DFT results

Mo3W2V2 in No. 12, biaxially strained by -1.5% in the (001) plane / GGA-PBEsol (remark: doubtful: the average over energy may be far from the value at the Fermi level itself, and can even change the other way) / DOS within ~0.2 eV of E_F: 0.504 states/eV per atom
Al2Ga3N4As in No. 8 / GGA-PBEsol / DOS within ~0.2 eV of E_F: 0.049 states/eV per atom